Simulation summary

Formula, System, Method, Remark, min E_seg vs. substitutional solute in bulk Ir (E_seg < 0: segregation favored) [eV]
oxygen at the Σ3 (111)[1-10] symmetric tilt grain boundary in fcc iridium, one solute per 0.77 nm² of boundary area, DFT-PBEsol, the same calculation in r2SCAN missed its lab check, -0.16